Calculated properties

* Pt2Sb4Sr3 in C2/m: r2SCAN+rVV10 density of states at the Fermi energy including spin-orbit interaction 0.37 per eV per atom
* CoRhSb2 in P-3m1: r²SCAN Im ε_inter at ħω = 0.5 eV 71, Im ε_inter at ħω = 0.75 eV 42, Im ε_inter at ħω = 1 eV 31, Im ε_inter at ħω = 1.25 eV 21, Im ε_inter at ħω = 1.5 eV 17, Im ε_inter at ħω = 2 eV 14